Within GGA-PBEsol, calcium hafnium sulfide (CaHfS3) (R-3) is found to have an optical absorption threshold at 10 per micron of 2.440 eV, a R at 589 nm of 28.62 %, a refractive index at 589 nm of 3.301, an absorption index k at 589 nm of 0.003, a refractive index at 193 nm of 2.321 and an absorption index k at 193 nm of 1.727.

Within OFR2, Mo2Nb2CN (P3m1) is found to have a cell volume per atom of 13.0 Å3/atom.

Within r²SCAN, NbNO5 (P4/nmm) is found to have a C13 of 59.07 GPa, a C44 of 47.74 GPa, a Poisson's ratio (Hill) of 0.276, a speed of sound (longitudinal, polycrystalline) of 7.760 km/s, a polycrystalline transverse sound velocity of 4.318 km/s and a θ_D from the mean sound velocity of 649.4 K.

Ti3VO8 (Immm) ((100) biaxial strain, ε = -0.75%) was studied in HSE, where its net magnetic moment μ equals 0.08 Bohr magnetons per atom.